the gas-phase oxidative addition Mo(CH2CHCH2)Cp(CO) + HCl → MoH(CH2CHCH2)CpCl(CO) / r²SCAN-D4//ωB97X-D3(BJ) (remark: the same calculation in ωB97M-V missed its lab check on transition metals' reaction enthalpies; a species has a lower, rearranged form) / H(products) − H(reactants) at 298 K: -138.8 kJ/mol
reaction TiCl4* + AlH3* → AlH3Cl* + TiCl3* on the Al-terminated Al3Ti(110) surface / r²SCAN+rVV10//rev-vdW-DF2 (remark: the same calculation in rev-vdW-DF2 missed its lab check) / activation energy relative to the separately adsorbed reactants: 0.66 eV
an isolated pair of neutral Pt and Pb atoms, lowest electronic state found, head-on collision, by centre-of-mass energy / scalar-relativistic PBE0 (remark: not checked against measurements; lacks spin-orbit coupling, which matters here) / internuclear separation at closest approach for E = 1 eV: 1.949 Å / internuclear separation at closest approach for E = 3 eV: 1.889 Å / internuclear separation at closest approach for E = 10 eV: 1.757 Å / internuclear separation at closest approach for E = 30 eV: 1.569 Å / internuclear separation at closest approach for E = 100 eV: 1.308 Å
(0001) face of bare ruthenium, ordered monolayer of the phosphonic acid C8H19O3P (R-PO(OH)2 → RPO3* + H2, R = octyl), 4.54 molecules per nm², 2 per cell / rev-vdW-DF2 / n(gauche) for the tail bonds: 0 per cell / average number of bonds anchoring the adsorbate to the surface: 3 per molecule / average adsorbate–substrate bond length d(O–Ru): 2.04 Å
the reaction Ta(CH3)* + H* → Ta* + CH4* on Al-terminated Al3Ta(110) / optB88-vdW//rev-vdW-DF2 (remark: this method puts whole depositions too far uphill) / surface reaction energy ΔE, each adsorbate in its own cell: -0.06 eV
the gas-phase ion-pair formation e⁻ + HfCl4(NH3) → HfCl4⁻ + NH3⁺ + e⁻ / PBE0-D3(BJ)//ωB97X-D3(BJ) (remark: not checked against measurements) / thermochemical threshold at 0 K: 9.85 eV
AlN (aluminum nitride), aluminum–nitrogen divacancy, charge +1, spin 1/2, about C1 symmetry, nucleus: N with 3 Al at 1.86 to 1.88 Å, with the most spin / r²SCAN on HSE06 geometries (remark: in a test radical the isotropic part was over 25% off the all-electron value) / isotropic hyperfine parameter A_iso of ¹⁴N: 50.6 MHz / dipolar hyperfine coupling T of ¹⁴N (A∥ = A_iso + 2T): 34.9 MHz
Cl/C54-TiSi2(131) (atomic adlayer, Si/Ti-terminated surface, a < b < c), 1.11 nm² cell / optB88-vdW//rev-vdW-DF2 (remark: not checked against measurements) / average formation energy per adsorbed species at 0.9 per square nanometre, relative to Cl2 in the gas phase: -2.94 eV / average formation energy per adsorbed species at 3.6 per square nanometre, relative to Cl2 in the gas phase: -2.71 eV / average formation energy per adsorbed species at 5.4 per square nanometre, relative to Cl2 in the gas phase: -2.53 eV / average formation energy per adsorbed species at 9.0 per square nanometre, relative to Cl2 in the gas phase: -2.09 eV / average formation energy per adsorbed species at 10.0 per square nanometre, relative to Cl2 in the gas phase: -1.97 eV